Calculated properties

formula	space group	system	method	result
FeCo2PtN	P4/mmm	+1% biaxial strain in the (001) plane	TPSS	near-Fermi-level density of states (DOS, window half-width ≈ 0.2 eV) 0.656 states/eV per atom; spin polarization near the Fermi level -67.04 %; max. atomic spin moment m_s 2.558 μ_B
TiNi4	R-3m	-	BEEF-vdW	near-Fermi-level density of states (DOS, window half-width ≈ 0.2 eV) 1.521 states/eV per atom; spin polarization near the Fermi level -51.29 %; max. atomic spin moment m_s 0.617 μ_B
LaPdPb	P-6m2	on the lattice of LaPdGa	AM05	near-Fermi-level density of states (DOS, window half-width ≈ 0.2 eV) 0.610 states/eV per atom; average Fermi velocity 3.926 10⁵ m/s
Pd3Sb	Pm-3m	on the lattice of Ni3Sb	r2SCAN	near-Fermi-level density of states (DOS, window half-width ≈ 0.2 eV) 0.505 states/eV per atom; average Fermi velocity 5.094 10⁵ m/s; polycrystalline shear modulus in the Voigt-Reuss-Hill approximation 133.4 GPa; E_VRH 370.2 GPa; elastic stiffness c11 665.7 GPa; elastic stiffness c12 489.4 GPa
Ni2In-type MnFeGe	P6_3/mmc	-	r2SCAN	near-Fermi-level density of states (DOS, window half-width ≈ 0.2 eV) 0.916 states/eV per atom; spin polarization near the Fermi level -62.85 %; max. atomic spin moment m_s 3.567 μ_B
Hf8Zn	I4/mmm	at 3 GPa	PBEsol	near-Fermi-level density of states (DOS, window half-width ≈ 0.2 eV) 1.012 states/eV per atom
Fe2AuPdNi4	P4/mmm	-	HSE06	near-Fermi-level density of states (DOS, window half-width ≈ 0.2 eV) 0.266 states/eV per atom; spin polarization near the Fermi level -39.90 %; max. atomic spin moment m_s 3.562 μ_B
WTe3	Cmcm	+3.6% shear strain between [001] and [100]	LDA	near-Fermi-level density of states (DOS, window half-width ≈ 0.2 eV) 0.405 states/eV per atom; ΔE vs. the undeformed cell 6.080 meV/atom; shear stress τ 2.209 GPa
PdIn5	P4/mmm	-1.5% uniaxial strain along [110]	r2SCAN+rVV10	near-Fermi-level density of states (DOS, window half-width ≈ 0.2 eV) 0.350 states/eV per atom; ΔE vs. the undeformed cell 0.941 meV/atom; uniaxial normal stress (compression negative) -0.775 GPa
Ga4AlN2As3	R3m	-	r2SCAN	near-Fermi-level density of states (DOS, window half-width ≈ 0.2 eV) 0.059 states/eV per atom
Ca2Ir4GaSi3	P-4m2	-	TPSS	near-Fermi-level density of states (DOS, window half-width ≈ 0.2 eV) 0.384 states/eV per atom
MnOs6Ga	P-6m2	on the lattice of MnNi6Ga	PBEsol	near-Fermi-level density of states (DOS, window half-width ≈ 0.2 eV) 0.765 states/eV per atom
MoP	P6_3/mmc	+1% biaxial strain in the (0001) plane	WC	near-Fermi-level density of states (DOS, window half-width ≈ 0.2 eV) 0.425 states/eV per atom; average Fermi velocity 5.863 10⁵ m/s
Na2CoS2	Ibam	-	PBEsol	near-Fermi-level density of states (DOS, window half-width ≈ 0.2 eV) 0.821 states/eV per atom; spin polarization near the Fermi level -67.04 %; polycrystalline shear modulus in the Voigt-Reuss-Hill approximation 17.26 GPa; E_VRH 45.09 GPa; max. atomic spin moment m_s 2.114 μ_B; ν (Hill average) 0.306
LaPt4AuGa2	R-3m	-	PBEsol	near-Fermi-level density of states (DOS, window half-width ≈ 0.2 eV) 0.447 states/eV per atom
Y3AgPd2Si2Ge	Amm2	+3% uniaxial strain along [100], other dimensions held	PBEsol	near-Fermi-level density of states (DOS, window half-width ≈ 0.2 eV) 0.581 states/eV per atom; ΔE vs. the undeformed cell 8.553 meV/atom; uniaxial normal stress (compression negative) 4.801 GPa